We ran r²SCAN, against HSE06's band edges on Pd on In's site in InAlP2 (P-4m2) and found that its donor energy level below the bottom of the conduction band is 1.84 eV, its defect acceptor level above the valence band edge is 0.99 eV and its ionization energy of the deepest defect level, measured from the nearer band edge is 0.99 eV.

We ran r²SCAN+rVV10, against HSE06's band edges on the point defect Ge_Se in Ag2In2Se3S (C2) and found that its donor energy level below the bottom of the conduction band is 1.03 eV, its defect acceptor level above the valence band edge is 0.98 eV and its ionization energy of the deepest defect level, measured from the nearer band edge is 0.19 eV.

When the point defect V_Al in GaAlAsP (R3m) is calculated with r²SCAN, against HSE06's band edges, the donor energy level below the bottom of the conduction band is 1.36 eV, the defect acceptor level above the valence band edge is 0.74 eV and the ionization energy of the deepest defect level, measured from the nearer band edge is 0.97 eV.

We ran r²SCAN, against HSE06's band edges on the point defect Cr_Si in δ′-strontium metasilicate and found that its donor energy level below the bottom of the conduction band is 4.39 eV, its defect acceptor level above the valence band edge is 4.17 eV and its ionization energy of the deepest defect level, measured from the nearer band edge is 2.34 eV.

We ran r²SCAN, against HSE06's band edges on the point defect S_i in ordered Ga1.75Al0.25O3 (P-1) and found that its donor energy level below the bottom of the conduction band is 1.98 eV, its defect acceptor level above the valence band edge is 4.03 eV and its ionization energy of the deepest defect level, measured from the nearer band edge is 2.19 eV.

We ran a hydrogen-like model (on r²SCAN+rVV10's band mass) on the point defect Cl_i in Cd2Sn2SbAs3 (C2) (remark: a hydrogen-like estimate) and found that its donor energy level below the bottom of the conduction band is 0.00 eV and its ionization energy of the deepest defect level, measured from the nearer band edge is 0.00 eV.

When the point defect Cr_Al in yttrium aluminium monoclinic (YAM) is calculated with r²SCAN, against HSE06's band edges, the donor energy level below the bottom of the conduction band is 2.57 eV, the defect acceptor level above the valence band edge is 4.46 eV, the ionization energy of the deepest defect level, measured from the nearer band edge is 2.57 eV, the defect emission peak energy is 1.92 eV and the classical barrier for nonradiative carrier capture is 0.59 eV.

When the point defect Pt_i in antifluorite dimagnesium carbide is calculated with r²SCAN, against HSE06's band edges, the donor energy level below the bottom of the conduction band is 0.24 eV and the ionization energy of the deepest defect level, measured from the nearer band edge is 0.59 eV.

When interstitial Rh in Sc2Se2S (C2/m) is calculated with r²SCAN, against HSE06's band edges, the donor energy level below the bottom of the conduction band is 0.45 eV, the defect acceptor level above the valence band edge is 1.44 eV and the ionization energy of the deepest defect level, measured from the nearer band edge is 0.64 eV.

When Pb on Ga's site in Ga7BN8 (Cm) is calculated with r²SCAN, against HSE06's band edges, the donor energy level below the bottom of the conduction band is 1.01 eV, the defect acceptor level above the valence band edge is 2.91 eV and the ionization energy of the deepest defect level, measured from the nearer band edge is 1.01 eV.

We ran r²SCAN, against HSE06's band edges on the point defect Fe_i in Bi3InO6 (R-3) and found that its donor energy level below the bottom of the conduction band is 0.99 eV, its defect acceptor level above the valence band edge is 2.66 eV and its ionization energy of the deepest defect level, measured from the nearer band edge is 1.48 eV.

We ran r²SCAN, against HSE06's band edges on As on Ge's site in Ba5Ge2N6 (C2/c) and found that its donor energy level below the bottom of the conduction band is 0.10 eV, its defect acceptor level above the valence band edge is 2.16 eV and its ionization energy of the deepest defect level, measured from the nearer band edge is 0.10 eV.